First-principles data

compound & case & theory & remark & result \\
\hline
2×1-reconstructed Si(100) surface with each dimer atom capped by a single hydrogen atom & reaction Si-H* + AlMe3 → Si-Me* + AlHMe2 (ligand's swap with surface hydrogen), simulation cell of area 1.18 nm² & r²SCAN+rVV10 & - & zero-point energy correction to the activation barrier from the adsorbed state 0.04 eV; zero-point energy of the transition state relative to that of the isolated reactants 0.08 eV; ΔE$_{ZPE}$ for reactant adsorption before reaction 0.04 eV; zero-point energy correction to the reaction energy (separated reactants to separated products) -0.01 eV \\
amorphous Si$_3$N$_4$ functionalized with NH$_2$ (4.3/nm²) and NH (4.3/nm²) & etch step (*N)2SiF2 + HF(g) + HF(g) → (*N)SiF3 + *NH + HF(g) (HF breaking the Si-N back bond, with a second HF as the proton's relay; once the site has reacted with 1 HF), site: Si, initial bonds: F 1.59 Å, F 1.60 Å, N 1.71 Å, N 1.73 Å, bond broken: 1.71 Å, cell area: 1.16 nm² & r²SCAN+rVV10 & a proton is already shared or passed in the adsorbed state; one patch of a glass that a learned potential made; one site of one small amorphous model; the surface is metastable, as it has a lower form & ZPE correction to the activation energy from the adsorbed state -0.07 eV; change in zero-point energy on co-adsorption of the two molecules before they react 0.21 eV \\
alpha-cristobalite SiO$_2$ (101) surface, single silanol coverage 4.9 /nm² & reaction O-Co(iPr-amd)* + HCOOH → O-Co(O2CH)* + HiPr-amd (co-reactant's ligand exchange; following O-H* + Co(iPr-amd)2 → O-Co(iPr-amd)* + HiPr-amd; the grafted Co is bonded to one O and one OH of the surface; iPr-amd = N,N'-diisopropylacetamidinato), surface supercell of 1.63 nm² & r²SCAN+rVV10 & the reference surface isn't in its lowest form; the reference surface relaxed to a lower form & zero-point energy correction to the activation energy from the adsorbed state -0.01 eV; ΔZPE of the transition state relative to the separated reactants 0.00 eV; ΔE$_{ZPE}$ of adsorption, prior to reaction 0.01 eV; zero-point energy correction to the reaction energy from the separated reactants to the separated products 0.05 eV \\
H-terminated Ge(111) (one H per surface Ge atom) & etch step (*Ge)GeCl3 + HCl(g) → *GeH + GeCl4(g) (HCl breaking the last Ge-Ge back bond), in-plane cell area of 1.25 nm² & r²SCAN+rVV10 & - & ZPE correction to the activation energy from the adsorbed state -0.07 eV; ZPE(TS) − ZPE(separated reactants) -0.04 eV; ΔZPE_ads (before reaction) 0.03 eV; zero-point energy correction to the reaction energy from separated reactants to separated products 0.04 eV \\